First-principles data

C$_{16}$H$_{28}$N$_{6}$O$_{18}$P$_{4}$Zn$_{2}$ (No. 2)
functional: r²SCAN+rVV10
number of electrons in occupied 2p states per C atom: 2.7
VBM-referenced center of mass of the occupied C 2p partial DOS: -5.36 eV
number of electrons in occupied 3p states per P atom: 1.3
VBM-referenced center of mass of the occupied P 3p partial DOS: -5.30 eV
number of electrons in occupied 2p states per O atom: 5.0
VBM-referenced center of mass of the occupied O 2p partial DOS: -3.01 eV

SnPd$_{5}$Mg$_{4}$ (No. 123)
functional: r²SCAN
density of states at the Fermi level with spin-orbit coupling: 0.36 per eV per atom

InAu$_{2}$Ba$_{4}$ (No. 65)
functional: r²SCAN
avg. Bader charge (Ba): 1.10 e
avg. Bader charge (Au): -1.42 e
avg. Bader charge (In): -1.56 e

CuPd$_{6}$Pa (No. 123)
functional: r²SCAN
density of states at the Fermi level with spin-orbit coupling: 0.27 per eV per atom

Ca2RhGa3 (P63/mmc)
functional: r²SCAN
real part of the relative permittivity at 633 nm: 2.2
imaginary part of the dielectric function at 633 nm: 21

Pd$_{2}$Ca$_{3}$P$_{4}$ (No. 12)
functional: r²SCAN
G: 46.0 GPa
E-modulus: 117 GPa
ν: 0.27
theoretical density: 4.36 g cm⁻³
hydrostatic bulk modulus: 79.8 GPa
universal anisotropy factor A$_{U}$: 0.57

Ga$_{2}$Ta$_{5}$As (No. 69)
functional: r²SCAN
product of resistivity and electron mean free path along the least favourable axis: 28.7 ×10⁻¹⁶ Ω m²

SnInYCl$_{6}$ (No. 149)
functional: r²SCAN+rVV10
energy spacing of the two uppermost valence bands: 0.95 eV